First-principles data

InScN2 (C2/m, No. 12) by GGA-PBE -> D_calc 6.332 g/cm3, average distance from each atom to its closest neighbor 2.280 Å, length of lattice vector a 10.82 Å, unit-cell edge length b 3.270 Å, c lattice constant 5.639 Å, angle β between the conventional lattice vectors a and c 99.25 °
LiHg2 (P6/mmm) by GGA-PBEsol -> D_calc 10.87 g/cm3, average distance from each atom to its closest neighbor 2.886 Å, length of lattice vector a 4.867 Å, c lattice constant 3.039 Å, Li-site bond length averaged over the 14 nearest neighbours 3.172 Å